The reaction Ru(chd)(CO)2* + H2 → RuH(CO)2(chd·H)* (and then RuC8H10O2 leaves to the gas) on amorphous Si3N4 with 4.3 NH2 and 4.3 NH per nm², carrying the product of Ru(chd)(CO)3 → Ru(chd)(CO)2* + CO (1.16 nm² cell) was studied in r²SCAN+rVV10 (remark: its edge-sharing tetrahedra may be unusually reactive; one patch of a glass that a learned potential made; the slab has a lower form), where its d(H–C) of the new bond in the product equals 1.17 Å and its d(Ru–H) of the new bond in the product equals 1.62 Å.
the gas-phase dissociative ionization e⁻ + SnCl3(NHtBu) → SnCl2(NHtBu)⁺ + Cl + 2 e⁻ was studied in PBE0-D3(BJ)//ωB97X-D3(BJ) (remark: not checked against measurements), where its 0 K thermochemical limit for the reaction equals 11.17 eV.